Simulation summary

gaseous AlH(OtBu), name: (tert-butoxo)hydridoaluminium | ωB97M-V//ωB97X-D3(BJ) | Al 3p character of the vertically ionized orbital: 34 % | Al 3s character of the vertically ionized orbital: 33 % | H 1s character of the vertically ionized orbital: 14 % | O 2p character of the vertically ionized orbital: 10 % | contribution from outside the free atoms' occupied shells to the orbital emptied by vertical ionisation: 7 % | root-mean-square radius of the orbital emptied on vertical ionisation: 1.8 Å
gaseous AlH(NMe3), name: hydrido(trimethylamine)aluminium | ωB97M-V//ωB97X-D3(BJ) | Al 3p character of the vertically ionized orbital: 38 % | Al 3s character of the vertically ionized orbital: 38 % | H 1s character of the vertically ionized orbital: 17 % | root-mean-square radius of the orbital emptied on vertical ionisation: 1.9 Å
gaseous Al(CF3)2, name: bis(trifluoromethyl)aluminium | ωB97M-V//ωB97X-D3(BJ) | Al 3p character of the vertically ionized orbital: 38 % | Al 3s character of the vertically ionized orbital: 32 % | F 2p character of the vertically ionized orbital: 9 % | C 2p character of the vertically ionized orbital: 8 % | C 2s character of the vertically ionized orbital: 6 % | contribution from outside the free atoms' occupied shells to the orbital emptied by vertical ionisation: 8 %